First-principles data

We ran PET-OMat-S (machine-learned potential) on CoHfGe2 in P4/nmm, tetragonal (biaxially strained by +4.5% in the (110) plane) (remark: without LO-TO splitting) and found that its highest-frequency Γ mode without LO–TO splitting is 285 cm⁻¹.
We ran PET-OMat-S (machine-learned potential) on VMoHfN3 in Imm2, orthorhombic (remark: without LO-TO splitting) and found that its highest-frequency Γ mode without LO–TO splitting is 632 cm⁻¹.